Simulation summary

monoclinic Mo₂SSeTe₂ (space group #8) by rVV10 => ΔH_f -0.45 eV/atom